Calculations on the reaction O-Sn(iPr)(NMe2)2* + H2O → O-Sn(iPr)(NMe2)(OH)* + HNMe2 (co-reactant's ligand exchange; following O-H* + Sn(iPr)(NMe2)3 → O-Sn(iPr)(NMe2)2* + HNMe2; the grafted Sn is bonded to one O of the surface) on α-cristobalite SiO2(101) with 4.9 single silanols per nm² (1.63 nm² cell) with r²SCAN+rVV10 yield a highest occupied orbital energy E_HOMO of the unreacted slab (vacuum level at zero) of -5.44 eV, a vacuum-aligned lowest empty level of the slab before the surface reaction of -1.37 eV and a change in the slab's outward dipole per supercell on going from the initial surface to the saddle point of 0.07 e Å.